compound & symmetry & case & theory & remark & result \\
\hline
cubic BaSnO3 & Pm-3m & (211) surface & DFT (r2SCAN) & - & surface energy σ 1.40 J/m² \\
Sc$_{4}$GeS$_{2}$ & Cmcm & - & DFT (r2SCAN) & - & elongation of the crystal's equilibrium form 1.1; degree of flatness of the equilibrium particle shape 1.031; surface area fraction of the dominant form on the equilibrium crystal shape 49 %; ⟨γ⟩_Wulff 1.02 J/m²; formation energy of a 5 nm nanoparticle -1.373 eV atom⁻¹; degree of sphericity of the equilibrium crystal habit 0.91 \\
Cs2SiB4O9 & C2 & - & derived from HSE06, and from the study of self-trapping (r2SCAN, with the carrier's self-interaction removed), with any spin-orbit correction & - & computed E$_{g}$ (incl. any SOC shift) − STH level depth 3.67 eV \\
(101) Mg$_{2}$Hg$_{2}$CdSe$_{5}$ surface & I$\bar{4}$m2 & - & r2SCAN+rVV10 & - & surface energy σ 0.52 J/m² \\
Hg2TeS & Cm & - & r2SCAN+rVV10 & - & ρ 7.79 g/cc; ΔE vs. competing phases 41 meV per atom; cohesive energy of the solid 1.91 eV atom⁻¹; density of states at the Fermi level 0.01 per eV per atom \\
(11$\bar{2}$0) Mg$_{2}$ZnP$_{2}$ surface & P3m1 & - & the study of adsorption in HSE06+D4 (starting from r2SCAN's structures) & - & ΔE$_{ads}$(CO) at the HSE06-D4 level -0.43 eV \\
Sc2BiTe & Pbcm & (211) surface & DFT (PBEsol) & - & work function Φ 2.98 eV \\
Sr$_{3}$MnTi$_{2}$O$_{9}$ & P4/mmm & - & DFT (r2SCAN) & - & E$_{form}$ -3.17 eV atom⁻¹ \\
(01$\bar{1}$2) CaHgO$_{2}$ surface & R$\bar{3}$m & - & r2SCAN+rVV10 & may be polar & surface energy σ 2.06 J/m² \\
NdCu4Si2 & P42/mnm, #136 & - & DFT (r2SCAN) & - & E$_{form}$ -0.35 eV atom⁻¹ \\
Nd$_{4}$As$_{3}$S & I4/mmm & - & r2SCAN+rVV10 & - & modulus of rigidity (G) 54 GPa; elastic modulus 133 GPa \\
Mo$_{2}$O$_{4}$(P$_{2}$O$_{7}$) & Pnma & - & the study of doping limits (r2SCAN, against HSE06's band edges) & - & n-type Fermi-level limit below E$_{C}$ -0.09 eV; E$_{pin}$(p-type) − E$_{VBM}$ 1.78 eV \\